Ba$_{6}$RhSb$_{2}$ (P31m), neutral interstitial Sb (Sb$_\text{i}$), pure-element reservoirs, 27-atom supercell by vdW-DF3-opt1 (remark: doubtful: it includes the strain energy of another functional's geometry) -> formation energy E$_{f}$ -1.96 eV
Pb$_{4}$Sn$_{3}$S$_{7}$ (Imm2), neutral Pb vacancy (VPb) (site 3 of 4), pure-element reservoirs, 28-atom supercell by HSE06 (remark: doubtful: it includes the strain energy of another functional's geometry) -> formation energy E$_{f}$ 1.20 eV
Sr5Ag2In (Fmmm), neutral In vacancy, 32-atom cell, from the pure elements by r2SCAN+SOC (remark: doubtful: it includes the strain energy of another functional's geometry) -> formation energy E$_{f}$ 1.85 eV
InGa$_{3}$S$_{4}$ (R3m), neutral In vacancy (VIn), pure-element reservoirs, 32-atom supercell by r2SCAN+D3(BJ) -> formation energy E$_{f}$ 3.63 eV
Pd$_{5}$S$_{2}$ (P$\bar{1}$), neutral Pd vacancy (VPd) (3-fold site), supercell size: 28 atoms, chemical potential limit: S-rich by AM05 (remark: doubtful: it includes the strain energy of another functional's geometry) -> formation energy E$_{f}$ 0.48 eV
Ti$_{4}$FeZn (P4/mmm), neutral Ti vacancy (VTi) (13-fold site), pure-element reservoirs, 24-atom supercell by MACE-MPA-0 (machine-learned potential) -> formation energy E$_{f}$ 3.11 eV
Sr$_{2}$Zn$_{2}$Sb$_{2}$O (P6$_{3}$/mmc), neutral Sr vacancy (VSr) (6-fold site), pure-element reservoirs, 42-atom supercell by r2SCAN+D3(BJ)-ATM -> formation energy E$_{f}$ 4.33 eV
BaPtS$_{6}$ (P$\bar{1}$), neutral Pt-on-S antisite (PtS) (next to 1 Pt and 1 S), pure-element reservoirs, 24-atom supercell by HSE06 (remark: doubtful: it includes the strain energy of another functional's geometry) -> formation energy E$_{f}$ 1.60 eV